Simulation summary

harmonic transition-state theory on rev-vdW-DF2 run on HCHO* → HCO* + H* on Ru(0001) precovered with 1.3 dmbd nm⁻², 1.59 nm² cell, dmbd: 2,3-dimethylbutadiene (remark: this method missed its lab check on clean surfaces' barriers; an adsorbed state may be short-lived) finished: base-10 logarithm of the per-site reverse rate constant in s⁻¹ at 300 °C and unit coverages = 8.8